Simulation summary

Q: What does PBEsol give for a lanthanum atom occupying a uranium lattice site (next to 2 Fe and 12 Si) in U₃Fe₂Si₇ (P2/m) (1 of 6 replaced)?
A: The length of lattice vector a is 3.973 angstrom, the b is 3.983 angstrom, the lattice constant c is 12.32 angstrom, the doped-site bond distance d_avg, averaged over the 14 nearest neighbours is 2.941 angstrom and the lattice volume change on a per-atom basis is 2.355 %.

Q: What does HSE03 give for a neutral copper-on-titanium antisite in ZrTiPd₂Cu₂Al₂ (P4̄m2) (32-atom supercell)?
A: The electronic DOS in a window of about ±0.4 eV centered on the Fermi energy is 0.388 states/eV per atom.